| Compound | Case | Theory | Remark | Bond dissociation energy at 0 K [eV] |
|---|---|---|---|---|
| gas-phase dissociation C3F8 → n-C3F7 + F | parent molecule: octafluoropropane | r2SCAN-D4//ωB97X-D3(BJ) | not checked against measurements | 5.15 |
| the gas-phase dissociation CHF2Br → CF2Br + H | - | CCSD(T)//ωB97X-D3(BJ) | not checked against measurements | 4.28 |
| gas-phase dissociation BCl2(NHtBu) → BCl2 + NHtBu | - | r2SCAN-D4//ωB97X-D3(BJ) | not checked against measurements | 5.18 |
| the gas-phase dissociation Fe(CO)4 → Fe(CO)3 + CO | - | ωB97M-V//ωB97X-D3(BJ) | not checked against measurements; a ground state's spin is unsure | 1.27 |
| reaction HfO2(g) → HfO(g) + O(g) | - | r2SCAN-D4//ωB97X-D3(BJ) | not checked against measurements | 6.01 |
| reaction CH2(SiCl3)2(g) → SiCl3CH2SiCl2(g) + Cl(g) | parent molecule: bis(trichlorosilyl)methane | ωB97M-V//ωB97X-D3(BJ) | not checked against measurements | 4.85 |
| reaction WO2S(g) → WOS(g) + O(g) | - | PBE0-D3(BJ)//ωB97X-D3(BJ) | not checked against measurements; a ground state's spin is unsure | 6.30 |
| reaction SiCl4(g) → SiCl3(g) + Cl(g) | - | CCSD(T)//ωB97X-D3(BJ) | not checked against measurements | 4.69 |
| reaction CH2FBr(g) → CHFBr(g) + H(g) | - | CCSD(T)//ωB97X-D3(BJ) | not checked against measurements | 4.23 |
| gas-phase dissociation GeEtCl → GeEt + Cl | - | CCSD(T)//ωB97X-D3(BJ) | not checked against measurements | 4.13 |
| the gas-phase dissociation SiF3I → SiF3 + I | - | B2GP-PLYP-D3(BJ)//ωB97X-D3(BJ) | not checked against measurements | 3.34 |
| reaction SbCl2(g) → SbCl(g) + Cl(g) | - | B2GP-PLYP-D3(BJ)//ωB97X-D3(BJ) | not checked against measurements | 3.17 |
| the gas-phase dissociation CCl2Br2 → CClBr2 + Cl | - | r2SCAN-D4//ωB97X-D3(BJ) | not checked against measurements | 2.72 |
| dissociation of gaseous IO into O and I atoms | - | CCSD(T)//ωB97X-D3(BJ) | not checked against measurements | 2.22 |
| the gas-phase dissociation BClBr2 → BClBr + Br | - | B2GP-PLYP-D3(BJ)//ωB97X-D3(BJ) | not checked against measurements | 4.20 |
| the gas-phase dissociation AlH2Cl → AlH2 + Cl | - | CCSD(T)//ωB97X-D3(BJ) | not checked against measurements | 5.14 |